Compound  Symmetry  Case  Functional  Remark  Result
Fe₃Ta₂Zr  No. 123  +2.4% biaxial strain in the (001) plane  GGA-PBEsol  -  out-of-plane strain normal to (001) -2.548 %
Ca₂MgSe₃  No. 71  -  GGA-PBEsol  -  cell volume per atom 23.6 Å^3/atom
CrRh  Pmma  +5.4% shear strain between [010] and [001]  r²SCAN  -  N(E) within ~0.2 eV of EF 1.033 states/eV per atom; mean magnitude of the group velocity on the Fermi surface 3.435 10⁵ m/s; energy relative to the unstrained structure 12.28 meV atom⁻¹; shear stress 5.675 GPa
O₈ScTa₂V  No. 3  -  DFT-LDA  -  total magnetic moment per atom 0.17 μB per atom
Cd₇SeTe₇Zn  No. 160  -2% biaxial strain in the (0001) plane  GGA-PBEsol  -  cell volume per atom 32.0 Å^3/atom
FeMn₂O₆Ti  No. 146  -  GGA-PBEsol  doubtful: differences from other cells or methods may come from unequal k-meshes, smearings or other settings  arithmetic mean of the Voigt and Reuss shear moduli 65.15 GPa; modulus of elasticity (Hill average) 173.9 GPa; second-order elastic constant C11 281.5 GPa; second-order elastic constant C12 130.9 GPa; second-order elastic constant C13 121.2 GPa; second-order elastic constant C33 271.0 GPa
BaCuZn2  R3m  -  AM05  -  theoretical bandgap energy 0.00 eV
Al₃PtTi₂  No. 166  -  r2SCAN+SOC  -  N(E) within ~0.2 eV of EF 0.833 states/eV per atom